the reaction Ru(cyclo[CCHCHCHCHCH])* → Ru* + cyclo[CCHCHCHCHCH]* on Ru(10-15)
functional: harmonic transition-state theory on optB88-vdW//rev-vdW-DF2
remark: the same calculation in rev-vdW-DF2 missed its lab check on barriers; no saddle, and the path may rise further
log10 of the forward rate constant in s⁻¹ (200 °C): 9.4
log10 of the forward rate constant in s⁻¹ (300 °C): 9.9
log10 of the forward rate constant in s⁻¹ (400 °C): 10.3
log10 of the backward rate constant in s⁻¹ (300 °C, per site at unit coverages): 9.7